HSE12s predicts that YCu2Sn2 in P4/nmm has a V/N of 20.5 Å^3/atom. r2SCAN gives Hf3Nb2C3N2 in I4/mmm a V/N of 11.7 Å^3/atom. r2SCAN gives Ba4PtAu in C2/m a V/N of 48.2 Å^3/atom. optB88-vdW predicts that AuScBrI3 in P1 has a V/N of 39.5 Å^3/atom. PBEsol gives NaScAg2Cl6 in R3 (at 6 GPa) a V/N of 20.4 Å^3/atom. PBEsol predicts that ordered Hf1.5Zr0.5C in Pm (+1% uniaxial strain along [010]) has a V/N of 16.2 Å^3/atom. LAK predicts that ordered Cd0.25Hg0.75S in R3m has a V/N of 27.4 Å^3/atom. r2SCAN+rVV10 predicts that LaMnSbO6 in P312 (-1% biaxial strain in the (0001) plane) has a V/N of 13.0 Å^3/atom. PBEsol gives Re2GaC in C2/m a V/N of 12.4 Å^3/atom. r2SCAN gives Hf2V3Co in R-3m (at 15 GPa) a V/N of 14.3 Å^3/atom. PET-MAD-S 1.6 (machine-learned potential) gives MoNiAg2Al6 in Amm2 (at 9 GPa) a V/N of 14.1 Å^3/atom. r2SCAN predicts that Nb3Cu in Pm-3n has a V/N of 16.6 Å^3/atom.